First-principles data

When a neutral Sc monovacancy (V_Sc) (site 2 of 2) in La3ScO6 (R-3) (40 atoms per supercell, pure elements as reference) is calculated with r2SCAN+D3(BJ)-ATM, the defect formation enthalpy ΔHf is 14.82 eV.
When a neutral O monovacancy (V_O) (site 2 of 3) in Mn4SnO8 (C2/m) (26 atoms per supercell, pure elements as reference) is calculated with LDA (remark: not the ground state; doubtful: it includes the strain energy of another functional's geometry), the defect formation enthalpy ΔHf is 4.09 eV.
We ran r2SCAN on a neutral Ge monovacancy (V_Ge) in Mn4FeGe3 (P-31m) (32 atoms per supercell, pure elements as reference) and found that its defect formation enthalpy ΔHf is 1.90 eV.
When a neutral Ge vacancy (site 5 of 5) in SnGe9 (Imm2) (30-atom cell, Ge-rich) is calculated with LDA (remark: doubtful: it includes the strain energy of another functional's geometry), the defect formation enthalpy ΔHf is 2.92 eV.
We ran mBEEF on a neutral Rb monovacancy (V_Rb) (site 2 of 2) in Rb4KH5 (R-3m) (40 atoms per supercell, pure elements as reference) (remark: doubtful: it includes the strain energy of another functional's geometry) and found that its defect formation enthalpy ΔHf is 3.17 eV.
When neutral Te on the Se site (Te_Se) (site 2 of 3) in TaWSe3Te (Imm2) (24 atoms per supercell, pure elements as reference) is calculated with rVV10, the defect formation enthalpy ΔHf is 0.71 eV.
We ran PET-OMat-S (machine-learned potential) on a neutral Sr monovacancy (V_Sr) (next to 6 Pd and 2 Si) in Sr3Pd3Si (P-1) (28 atoms per supercell, pure elements as reference) and found that its defect formation enthalpy ΔHf is 2.10 eV.
When a neutral O vacancy (site 2 of 3) in NiSe2O5 (C2/c) (32-atom cell, from the pure elements) is calculated with r2SCAN+rVV10, the defect formation enthalpy ΔHf is 2.93 eV.
We ran r2SCAN on neutral Ir on the Li site (Ir_Li) in KLi6IrO6 (R-3m) (28 atoms per supercell, pure elements as reference) and found that its defect formation enthalpy ΔHf is 5.03 eV.
We ran PBEsol on neutral B on the P site (B_P) (site 6 of 6) in InAl3B2P6 (P1) (24 atoms per supercell, pure elements as reference) and found that its defect formation enthalpy ΔHf is 1.97 eV.
When a neutral Ga monovacancy (V_Ga) (site 1 of 2) in Ga2NAs (Pmc2_1) (32 atoms per supercell, pure elements as reference) is calculated with r2SCAN, the defect formation enthalpy ΔHf is 2.68 eV.
When neutral interstitial N (N_i) in Ta5C2N3 (P-6m2) (40 atoms per supercell, pure elements as reference) is calculated with SevenNet-0 (machine-learned potential), the defect formation enthalpy ΔHf is 0.45 eV.
We ran LDA on neutral As on the Ga site (As_Ga) (site 2 of 6) in Ga6AlP4As3 (Imm2) (28 atoms per supercell, pure elements as reference) (remark: doubtful: it includes the strain energy of another functional's geometry) and found that its defect formation enthalpy ΔHf is 2.31 eV.
We ran HSE06 on a neutral Al monovacancy (V_Al) (8-fold site) in HfTiCo2Cu2Al2 (P-4m2) (32 atoms per supercell, pure elements as reference) (remark: doubtful: it includes the strain energy of another functional's geometry) and found that its defect formation enthalpy ΔHf is 3.49 eV.
When neutral Rh on the B site (Rh_B) in RhB (P6_3/mmc) (B-rich environment, 32 atoms per supercell) is calculated with r2SCAN, the defect formation enthalpy ΔHf is 5.14 eV.
When neutral interstitial H (H_i) in Cs3H2Br (P-3m1) (24 atoms per supercell, pure elements as reference) is calculated with BLYP (remark: doubtful: it includes the strain energy of another functional's geometry), the defect formation enthalpy ΔHf is 1.19 eV.
When neutral interstitial Ge (Ge_i) in SnGe3C2 (P3m1) (24 atoms per supercell, pure elements as reference) is calculated with r2SCAN, the defect formation enthalpy ΔHf is 3.64 eV.
We ran TM on a neutral Cu monovacancy (V_Cu) in Ag2CuSn (P4/mmm) (32 atoms per supercell, pure elements as reference) (remark: doubtful: it includes the strain energy of another functional's geometry) and found that its defect formation enthalpy ΔHf is 0.43 eV.
When a neutral K vacancy in KZnSb (P-6m2) (24-atom cell, from the pure elements) is calculated with PET-OMat-S (machine-learned potential), the defect formation enthalpy ΔHf is 1.64 eV.
When neutral Ru on the Ga site (Ru_Ga) in Ti5Ru4Ga (P4/mmm) (40 atoms per supercell, pure elements as reference) is calculated with HSE06 (remark: doubtful: it includes the strain energy of another functional's geometry), the defect formation enthalpy ΔHf is -1.49 eV.
We ran HSE06 on neutral interstitial N (N_i) in Zr6CN (P-31c) (32 atoms per supercell, pure elements as reference) (remark: doubtful: it includes the strain energy of another functional's geometry) and found that its defect formation enthalpy ΔHf is -3.57 eV.
We ran HSE06 on a neutral Si interstitial in La3Pt2Si4 (C2/m) (27-atom cell, from the pure elements) (remark: doubtful: it includes the strain energy of another functional's geometry) and found that its defect formation enthalpy ΔHf is 1.49 eV.
We ran vdW-DF-cx on neutral Pb on the Se site (Pb_Se) in Pb3SnS3Se (R3m) (32 atoms per supercell, pure elements as reference) (remark: doubtful: it includes the strain energy of another functional's geometry) and found that its defect formation enthalpy ΔHf is 3.15 eV.
When a neutral Se vacancy (site 2 of 2) in RbCrSe2 (R3m) (28-atom cell, from the pure elements) is calculated with r2SCAN, the defect formation enthalpy ΔHf is 3.04 eV.
We ran r2SCAN on a neutral Sb monovacancy (V_Sb) in YZnSbO (P4/nmm) (32 atoms per supercell, pure elements as reference) and found that its defect formation enthalpy ΔHf is 1.53 eV.
We ran SG4 on neutral W on the Si site (W_Si) (next to 1 Mo, 4 Nb and 5 Si) in Nb2WMoSi8 (Cmm2) (36 atoms per supercell, pure elements as reference) (remark: doubtful: it includes the strain energy of another functional's geometry) and found that its defect formation enthalpy ΔHf is 3.08 eV.
We ran r2SCAN on a neutral Ge monovacancy (V_Ge) (site 1 of 3) in La2Ir3RhGe4 (P-4m2) (30 atoms per supercell, pure elements as reference) and found that its defect formation enthalpy ΔHf is 2.14 eV.
When a neutral H monovacancy (V_H) in a sheet of LuHCl (24 atoms per supercell, pure elements as reference) is calculated with PBEsol, the defect formation enthalpy ΔHf is 0.94 eV.
We ran MACE-MPA-0 (machine-learned potential) on a neutral Al vacancy (site 2 of 4) in GaAl7N8 (Fmm2) (48-atom cell, from the pure elements) and found that its defect formation enthalpy ΔHf is 6.62 eV.
We ran HSE06+D3(BJ) on a neutral I vacancy in AgC4NH3I (P-1) (60-atom cell, from the pure elements) (remark: doubtful: it includes the strain energy of another functional's geometry) and found that its defect formation enthalpy ΔHf is 3.52 eV.
We ran vdW-DF3-opt1 on neutral Sb on the In site (Sb_In) (next to 4 Sb) in In3Ga2P2Sb3 (Cm) (30 atoms per supercell, pure elements as reference) and found that its defect formation enthalpy ΔHf is 1.21 eV.
When a neutral O vacancy (next to 1 Li and 1 Nb) in LiBa3Nb2O9 (P-3m1) (30-atom cell, from the pure elements) is calculated with SevenNet-0 (machine-learned potential), the defect formation enthalpy ΔHf is -0.08 eV.